First-principles data

compound	theory	remark	normal component of the film's electronic dielectric tensor
Pt(100) with a trigonal La2O3(0001) overlayer	r2SCAN+rVV10	this method missed its lab check	4.42
Al(111) with an AlN(11-20) overlayer	r2SCAN+rVV10	this method missed its lab check	4.20
Rh(111) with a TiO2(101) [P42/mnm] overlayer	r2SCAN+rVV10	this method missed its lab check	7.46
Fm-3m ZrO2(110), distorted by relaxation, on P42/mnm RuO2(100)	r2SCAN+rVV10	this method missed its lab check	5.25
Pnma YScO3(100) on P42/mnm IrO2(100)	r2SCAN+rVV10	this method missed its lab check	4.43
TiAl(101) with a t-HfO2(100) (distorted by relaxation) overlayer	r2SCAN+rVV10	this method missed its lab check	4.89
Ta(100) with a monoclinic ZrO2(11-1) overlayer	r2SCAN+rVV10	this method missed its lab check	4.83
Cu(110) with a cubic ZrO2(110) overlayer	r2SCAN+rVV10	this method missed its lab check	5.33